Calculated properties

Crystal, Symmetry, Case, Theory, Remark, Result
Cr5Se6S2, "P-3m1, No. 164", -, r2SCAN + SOC, -, "orbital moments (spins along c, Se) 0.012 μB; orbital moments (spins along a, Se) 0.008 μB"
ordered Hf0.875Zr0.125O2, "P-1, No. 2", "Nb-for-Hf substitution (NbHf), Wyckoff 2i, x = 0.33, y = 0.09, z = 0.97, growth conditions giving the defect its lowest formation energy", r2SCAN with HSE06 band edges, -, formation energy with Fermi level in mid gap -0.61 eV
Zr4FeCo3, "I4/mmm, No. 139", -, r2SCAN + SOC, -, magnetic anisotropy constant -0.12 MJ/m³; magnetic anisotropy energy -0.026 meV per magnetic atom
In2Ga3P3S3, Pmm2, -, r²SCAN, -, "rms displacement at 298 K (In, a) 0.108 Å; rms displacement at 298 K (In, b) 0.097 Å; rms displacement at 298 K (In, c) 0.116 Å; rms displacement at 298 K (Ga, a) 0.091 Å; rms displacement at 298 K (Ga, b) 0.097 Å; rms displacement at 298 K (Ga, c) 0.093 Å"
HfTaIr2, "P4/mmm, No. 123", -, r²SCAN, -, field gradient Vzz (Hf) -8.38 ×10²¹ V/m²; quadrupole coupling size (Hf) 683 MHz; highest NQR line (Hf) 146 MHz; field gradient Vzz (Ta) 6.13 ×10²¹ V/m²
LuAl3C3, P63/mmc, holes, r2SCAN + SOC, "The undoped crystal's own electrons and holes change the coefficient by 10 μV/K or more up to 10¹⁹ per cm³ at 600 K and up to 10²⁰ at 900 K, and the second set's often at heavier doping and lower temperature too. Those values, of which some even have their sign reversed, hang on the gap, and on giving electrons and holes the same relaxation time. r2SCAN usually makes a gap too narrow. HSE06 gives these bands a gap of 0.70 eV", "highest power factor over relaxation time (with a coefficient of at least 100 microvolt per K, 300 K) 4.1 ×10¹⁰ W/(m K² s); highest power factor over relaxation time (with a coefficient of at least 100 microvolt per K, 600 K) 12 ×10¹⁰ W/(m K² s); highest power factor over relaxation time (with a coefficient of at least 100 microvolt per K, 900 K) 31 ×10¹⁰ W/(m K² s)"
AlSe, P63/mmc, -, r2SCAN + SOC, -, "undoped Seebeck coefficient (c, 900 K) 406 μV/K"
FeNi3B2, Fmm2, -, r2SCAN + SOC, -, "orbital moments (spins along b, Fe) 0.040 μB; orbital moments (spins along c, Fe) 0.035 μB"